We ran DFT-r2SCAN on Zn3In4 (P6/mmm) and found that its interband ε2 at 3 eV is 5.7 and its interband ε2 at 5 eV is 1.1.
When Mo2RhB2 (Immm) is calculated with DFT-r2SCAN, the interband ε2 at 0.5 eV is 53, the interband ε2 at 0.75 eV is 52, the interband ε2 at 1 eV is 47, the interband ε2 at 1.25 eV is 38, the interband ε2 at 1.5 eV is 39 and the interband ε2 at 2 eV is 29.
We ran DFT-r2SCAN on monoclinic PdZn (C2/m, no. 12) and found that its interband ε2 at 3 eV is 8.3 and its interband ε2 at 5 eV is 6.4.
When tetragonal LiPd5Tl2 (I4/mmm, no. 139) is calculated with DFT-r2SCAN, the interband ε2 at 0.5 eV is 34, the interband ε2 at 0.75 eV is 33, the interband ε2 at 1 eV is 45, the interband ε2 at 1.25 eV is 43, the interband ε2 at 1.5 eV is 38 and the interband ε2 at 2 eV is 18.
When monoclinic AsLa6Se5 (C2/m, no. 12) is calculated with r²SCAN+rVV10, the interband ε2 at 3 eV is 3.2 and the interband ε2 at 5 eV is 6.8.
We ran DFT-r2SCAN on tetragonal InPd4TiZn2 (P4/mmm, no. 123) and found that its interband ε2 at 3 eV is 15 and its interband ε2 at 5 eV is 6.8.
When orthorhombic Al3CuHfRh2Zr2 (Amm2, no. 38) is calculated with DFT-r2SCAN, the interband ε2 at 3 eV is 14 and the interband ε2 at 5 eV is 9.8.
When trigonal AuPtSn2 (P-3m1, no. 164) is calculated with DFT-r2SCAN, the interband ε2 at 0.5 eV is 57, the interband ε2 at 0.75 eV is 38, the interband ε2 at 1 eV is 31, the interband ε2 at 1.25 eV is 30, the interband ε2 at 1.5 eV is 28 and the interband ε2 at 2 eV is 24.
When orthorhombic Cu3Ga2Y (Cmmm, no. 65) is calculated with DFT-r2SCAN, the interband ε2 at 3 eV is 11 and the interband ε2 at 5 eV is 8.4.
We ran DFT-r2SCAN on YAg3Ga (Pmmn) and found that its interband ε2 at 0.5 eV is 83, its interband ε2 at 0.75 eV is 60, its interband ε2 at 1 eV is 33, its interband ε2 at 1.25 eV is 19, its interband ε2 at 1.5 eV is 14 and its interband ε2 at 2 eV is 12.
We ran DFT-r2SCAN on Au4AlSn5 (C2/m) and found that its interband ε2 at 3 eV is 11 and its interband ε2 at 5 eV is 4.0.
When monoclinic Ge2Ni (C2/m, no. 12) is calculated with DFT-r2SCAN, the interband ε2 at 3 eV is 21 and the interband ε2 at 5 eV is 11.
When CoO2Pt delafossite is calculated with r²SCAN+U, the interband ε2 at 3 eV is 14 and the interband ε2 at 5 eV is 3.7.
We ran DFT-r2SCAN on hexagonal MgPRh (P-62m, no. 189) and found that its interband ε2 at 0.5 eV is 13, its interband ε2 at 0.75 eV is 7.8, its interband ε2 at 1 eV is 11, its interband ε2 at 1.25 eV is 16, its interband ε2 at 1.5 eV is 18 and its interband ε2 at 2 eV is 14.
We ran DFT-r2SCAN on Pd2PtBi4 (R-3m) and found that its interband ε2 at 0.5 eV is 106, its interband ε2 at 0.75 eV is 59, its interband ε2 at 1 eV is 36, its interband ε2 at 1.25 eV is 28, its interband ε2 at 1.5 eV is 22 and its interband ε2 at 2 eV is 16.
When hexagonal CaCu4Ga (P-6m2, no. 187) is calculated with DFT-r2SCAN, the interband ε2 at 0.5 eV is 15, the interband ε2 at 0.75 eV is 44, the interband ε2 at 1 eV is 46, the interband ε2 at 1.25 eV is 26, the interband ε2 at 1.5 eV is 14 and the interband ε2 at 2 eV is 6.7.